{"compound": "GaAlNP", "space_group": "R3m", "method": "DFT (LDA)", "C44 [GPa]": 55.50, "Poisson's ratio (Voigt–Reuss–Hill average)": 0.292, "hardness (Vickers, empirical estimate) [GPa]": 8.326, "polycrystalline P-wave velocity [km s⁻¹]": 6.945, "polycrystalline transverse sound velocity [km s⁻¹]": 3.761, "ΘD (elastic) [K]": 505.7}
{"compound": "Cd2Mn3O8", "space_group": "P63mc", "method": "MACE-MPA-0 (machine-learned potential)", "C44 [GPa]": 20.06}
{"compound": "K4CdP2", "space_group": "R-3m", "method": "DFT-PBEsol", "C44 [GPa]": 5.84, "Poisson's ratio (Voigt–Reuss–Hill average)": 0.287, "polycrystalline P-wave velocity [km s⁻¹]": 3.613, "polycrystalline transverse sound velocity [km s⁻¹]": 1.975, "ΘD (elastic) [K]": 200.3}
{"compound": "AgCuAl₂", "space_group": "R3m", "method": "EAM (force field)", "C44 [GPa]": 32.31, "Poisson's ratio (Voigt–Reuss–Hill average)": 0.355, "polycrystalline P-wave velocity [km s⁻¹]": 5.127, "polycrystalline transverse sound velocity [km s⁻¹]": 2.431, "ΘD (elastic) [K]": 325.4}
{"compound": "In₂Al₅", "space_group": "R-3m", "method": "MACE-MPA-0 (machine-learned potential)", "C44 [GPa]": 13.44}
{"compound": "CdZn2Te2Se", "space_group": "P3m1", "method": "Stillinger-Weber (force field)", "C44 [GPa]": 23.81, "highest Γ-point phonon frequency of the simulation cell [1/cm]": 300.8, "enthalpy of mixing ΔH_mix from the P3m1 end members CdZn₂Se₃ and CdZn₂Te₃ [meV atom⁻¹]": 41.60}
{"compound": "Lu₂PBi", "space_group": "R-3m", "method": "MACE-MPA-0 (machine-learned potential)", "C44 [GPa]": 63.07, "Poisson's ratio (Voigt–Reuss–Hill average)": 0.272, "polycrystalline P-wave velocity [km s⁻¹]": 3.512, "polycrystalline transverse sound velocity [km s⁻¹]": 1.967, "ΘD (elastic) [K]": 223.1}
{"compound": "CdHgPCl", "space_group": "R3m", "method": "PET-MAD-S 1.6+D3(BJ) (machine-learned potential)", "C44 [GPa]": 3.78, "Poisson's ratio (Voigt–Reuss–Hill average)": 0.371}
{"compound": "chalcopyrite cadmium silicon arsenide", "method": "DFT-PBE", "C44 [GPa]": 41.89, "Poisson's ratio (Voigt–Reuss–Hill average)": 0.276, "polycrystalline P-wave velocity [km s⁻¹]": 4.557, "polycrystalline transverse sound velocity [km s⁻¹]": 2.534, "ΘD (elastic) [K]": 287.4}
{"compound": "InGaSSe", "space_group": "R3m", "method": "SevenNet-0+D3(BJ) (machine-learned potential)", "C44 [GPa]": 7.69}
{"compound": "Ni3AgAl6", "space_group": "P-3m1", "method": "MACE-MPA-0 (machine-learned potential)", "C44 [GPa]": 64.41, "highest Γ-point phonon frequency of the simulation cell [1/cm]": 409.2, "enthalpy of mixing ΔH_mix from the P-3m1 end members Ag₂Al₃ and Ni₂Al₃ [meV atom⁻¹]": 33.19, "Poisson's ratio (Voigt–Reuss–Hill average)": 0.266, "polycrystalline P-wave velocity [km s⁻¹]": 6.633, "polycrystalline transverse sound velocity [km s⁻¹]": 3.744}
{"compound": "AgCuNiSn", "space_group": "F-43m", "method": "DFT-r2SCAN", "C44 [GPa]": 67.18}